Simulation summary

Task: estimate the DFT-r2SCAN result for YSc$_{2}$InN$_{4}$ (P2/m, #10) (+1% strain applied along the [001] axis).
Answer: mean electron mass 0.33 m_e

Task: estimate the PBE0 result for Al$_{3}$SbAs$_{2}$ (P3m1, #156).
Answer: calculated band gap 2.01 eV

Task: estimate the DFT-PBEsol result for Cr$_{3}$NiBi$_{4}$ (P-3m1, #164).
Answer: energy of formation 0.34 eV/atom

Task: estimate the DFT-PBE result for Sr2BiTaO6 (P4/mmm) (at 12 GPa).
Answer: density of states within about 0.2 eV of the Fermi level 0.120 states/eV per atom

Q: What does DFT-PBE give for kappa-phase Hf$_{9}$W$_{4}$Co?
A: The volume is 19.8 Å³/atom.

Q: What does DFT-PBE give for WAs$_{2}$ (C2/m, #12)?
A: The density of states within about 0.2 eV of the Fermi level is 0.412 states/eV per atom.

Task: estimate the DFT-PBEsol result for CdCuAl$_{4}$O$_{8}$ (F-43m, #216).
Answer: volume 10.0 Å³/atom

Q: What does DFT-r2SCAN give for La2RuAlO6 (Fm-3m)?
A: The energy of formation is -2.93 eV/atom.